CH₃NH* on Si-terminated HfSi(210) (cell axes b < c < a)
functional: r2SCAN+rVV10//rev-vdW-DF2
remark: the same calculation in rev-vdW-DF2 missed its lab check
formation energy relative to CH₄(g), NH₃(g) and H₂(g): 0.25 eV

bixbyite In2O3 [Ia-3], interstitial Pt
functional: DFT-r2SCAN
platinum Bader net charge at a total defect charge of +4: 1.36 e
platinum Bader net charge at a total defect charge of +3: 1.01 e
platinum Bader net charge at a total defect charge of +2: 0.69 e

CHCHCCHCH adsorbed on Mo(110)
functional: r2SCAN+rVV10//rev-vdW-DF2
remark: the same calculation in rev-vdW-DF2 missed its lab check
formation energy relative to CH₄(g) and H₂(g): 3.70 eV

3R-Ta2CS2 [R-3m], r2SCAN structure
functional: PBEsol + Boltzmann transport with a constant mean free path
remark: not checked against measurements; without dispersion, so weakly bound layers or chains may lie too far apart
three-axis-averaged transverse orbital Δρ/ρ(0) at Bℓ = 100 T nm (ℓ the mean free path): 1.6 %
three-axis-averaged transverse orbital Δρ/ρ(0) at Bℓ = 1000 T nm (ℓ the mean free path): 56 %
ordinary (orbital) longitudinal magnetoresistance averaged over three axes at a field–mean-free-path product of 100 T nm: 0.85 %
ordinary (orbital) longitudinal magnetoresistance averaged over three axes at a field–mean-free-path product of 1000 T nm: 24 %

wurtzite Al₀.₆₇Sc₀.₃₃N:C,O (4.17% C and 4.17% O on an anion-site basis), cell and ions relaxed to zero stress, one Al₃₂Sc₁₆C₂N₄₄O₂ SQS cell, single ferroelectric domain
functional: DFT-r2SCAN
remark: the same calculation in r2SCAN+rVV10 missed its lab check
piezoelectric strain constant d33: 20.3 pm/V
piezoelectric strain constant d31: -7.2 pm/V
piezoelectric strain constant d15: -2.2 pm/V
piezoelectric strain coefficient d33,f of a laterally clamped film, along c: 11.75 pm/V

MgCl₂(101̄4) surface, ligand transfer Cl* + HCOOH → HCOO* + HCl, which hands HCOO to a top Mg atom (originally bonded to 5 Cl), lateral cell area of 1.56 nm²
functional: HSE06-D3(BJ)//r2SCAN+rVV10
remark: r2SCAN+rVV10 missed its lab check on barriers; a lower path may exist
energy barrier from the adsorbed state: 0.83 eV
energy of the transition state relative to the isolated reactants: -0.20 eV
backward barrier from the adsorbed product state: 0.04 eV
overall activation energy with desorption included, taken as the largest climb from any state to a later one: 1.10 eV

an O vacancy in amorphous InGaZnO4 of low density (5.53 g/cm³), 168-atom sample no. 2
functional: DD-PBE0
remark: a learned potential made the glass; not checked against measurements
long-range migration enthalpy E_m from the ground-state site, q = +2: 1.70 eV

p(2×2) asymmetric-dimer structure of clean Ge(100), reaction Ge2H6 → GeH2(GeH3)* + H*, 1.28 nm² surface unit cell, gas-phase pressure of 10 Pa
functional: transition-state theory on rev-vdW-DF2//r2SCAN+rVV10
remark: this method missed its lab check on sticking probabilities; a lower path may exist; with estimated vibrations
activation energy for reaction out of the adsorbed state from the Arrhenius equation at 250 °C: 0.49 eV
log10(k/s⁻¹) from the adsorbed state at 250 °C: 9.4
log10 of the reverse rate constant in s⁻¹ at 250 °C: 0.6
log10(r_fwd / s⁻¹) per site at 250 °C, reverse reaction neglected: 1.7

reaction Rh(C₂H₄)(CO)(g) + e⁻ → Rh(C₂H₄)(g) + CO⁺(g) + 2e⁻
functional: B2GP-PLYP-D3(BJ)//ωB97X-D3(BJ)
remark: not checked against measurements
0 K thermochemical threshold energy: 15.89 eV

a-InGaZnO (In:Ga:Zn = 3:1:1), O atom (bonded to 3 In and 1 Ga; 2.93 Å from the defect) at an O vacancy (charge 0; the missing O was bonded to 2 In and 1 Ga; nearest metals Ga at 1.6 Å, In at 1.9 Å, In at 2.6 Å, In at 3.5 Å and In at 3.7 Å)
functional: DFT-r2SCAN
remark: not checked against measurements; a learned potential made the glass; it may ionize in a larger cell; with the core hole its sign may differ
initial-state oxygen 1s core-electron binding energy minus its mean value in the film without defects: -0.17 eV
O 1s binding energy shift without final-state effects, relative to the same atom in the absence of the defect: -0.05 eV

the reaction Ti(CH3)(NH2)Cl3* → Ti(CH3)Cl3* + NH2* on N/Ti-terminated TiN(100)
functional: harmonic transition-state theory on RPBE//rev-vdW-DF2
decadic logarithm of the forward rate coefficient in s⁻¹ at 200 °C: -0.1
decadic logarithm of the forward rate coefficient in s⁻¹ at 300 °C: 2.1
decadic logarithm of the forward rate coefficient in s⁻¹ at 400 °C: 3.6
log10(k_rev/s⁻¹) at 300 °C, per site at unit coverages: 3.9

reaction Cu(P(CH3)3)(acac)* + H* → Cu(P(CH3)3)* + Hacac* on Cu(111), Hacac: acetylacetone (enol), acac: acetylacetonate
functional: r2SCAN+rVV10//rev-vdW-DF2
remark: the same calculation in rev-vdW-DF2 missed its lab check; the path may rise further; only an estimate, as no saddle converged
reaction barrier referenced to the separately adsorbed reactants: 1.08 eV